Simulation summary

NaAuCo2O4 [C2/m] was studied in SOGGA (remark: doubtful: it includes the strain energy of another functional's geometry), where its mixing enthalpy with respect to P63/mmc AuCoO$_{2}$ and P63/mmc NaCoO$_{2}$ equals 99.47 meV atom⁻¹.